At the HSE06 level, N on Si's site with added H near the interface of HfO2 on Si(001) (8.2 Å into the Si from interface 2, the lower (001) face of Si against HfO2) (remark: one site in one model; shallow levels aren't counted; the passivant doesn't stay bonded at the defect) shows a stable charge state throughout the Si band gap of 0.00 e.

At the r2SCAN level, Ge on Si's site near the interface of HfO2/SiO2 on Si(001) (0.7 Å into the amorphous SiO2 from interface 2, the first interface of SiO2 with HfO2, at a site bonded to 4 O) (remark: one site in one model; shallow levels aren't counted; includes a wider rearrangement of the stack) shows a stable charge state throughout the Si band gap of -2 e.

According to TASK, a near-interface O vacancy complexed with 2 F atoms at Si4O5N2/Si(001) (0.6 Å on the silicon side of interface no. 2) (remark: one site in one model; shallow levels aren't counted) has a stable charge state throughout the Si band gap of 0.00 e.

According to TASK, interstitial O near the Si(111)/SiO2 interface (z = 5.6 Å into a-SiO2 (z = 0 at interface 2), nearest bonded atoms 2 Si at q = 0 and 2 Si at q = -2) (remark: one site in one model; shallow levels aren't counted; the defect moves or rebonds away from this site; its depth differs with its charge) has a stable charge state throughout the Si band gap of -2 e.

According to TASK, interstitial H near the interfaces of ZrO2 on an interfacial SiO2 layer on Si(001) (0.7 Å into the amorphous SiO2 from interface 1, the upper (001) face of Si against SiO2, bonded to 2 Si at charge +1, bonded to 1 Zr at charge -1) (remark: one site in one model; shallow levels aren't counted; its depth differs with its charge) has a stable charge state throughout the Si band gap of -1 e.

At the HISS level, a Si dangling bond (backed by two Si and one O) with added O near the interface of Al2O3 on Si(001) (in the silicon layer, 0.6 Å away from interface 2 with Al2O3, bottom (001) face) (remark: one site in one model; shallow levels aren't counted; a lower structure may be missing; the passivant also bonds to other atoms) shows a stable charge state throughout the Si band gap of -1 e.

At the r2SCAN level, Hf on Si's site near the interface of Hf0.5Zr0.5O2/SiO2 on Si(001) (2.5 Å into the amorphous SiO2 from interface 2, the first interface of SiO2 with Hf0.5Zr0.5O2, at a site bonded to 4 O) (remark: one site in one model; shallow levels aren't counted) shows a stable charge state throughout the Si band gap of 0.00 e.